First-principles data

| Formula | System | Theory | Remark | Result |
|---|---|---|---|---|
| InGaZnO₄ (amorphous, quench rate = 270 K/ps) | O atom (bonded to 1 Ga and 2 Zn; 3.54 Å from the defect) at interstitial H (charge -1; as a hydroxyl; nearest metals Zn at 2.4 Å, Zn at 2.4 Å, In at 2.5 Å, Ga at 2.6 Å and In at 2.6 Å) | r²SCAN | such values missed their lab check; a learned potential made the glass; metals trap two of the electrons, and in HSE06 such forms are almost never as stable as charge +1; the sign means little, as η is near 1 | NQCC C_Q for ¹⁷O 4.52 MHz; η (EFG) 0.93 |
| gas-phase reaction AlHF2 → AlHF + F | - | r2SCAN-D4//PBE0-D3(BJ) | not checked against measurements | ΔrH(298 K) 643.7 kJ/mol |
| paratellurite (tellurium(IV) oxide) | As(Te) | DD-RSH-CAM | the host's gap may be too wide; this method missed its lab check | (+/-) level relative to the valence band maximum 1.91 eV; (+/-) level's depth below the conduction band minimum 3.02 eV |
| third transition state in the aqueous cleavage of the Si-As bond of Si(OH)3-AsH2 (a cluster model of arsenic-doped silicon) by HF2⁻ | 3 further explicit waters, etchant at 1 mol/L, associative path; at this point: H transfer | ωB97M-V/SMD//B3LYP-D4 | - | IAO-derived charge of the silicon center 1.99 e; IAO partial charge of the leaving arsenic atom -0.48 e |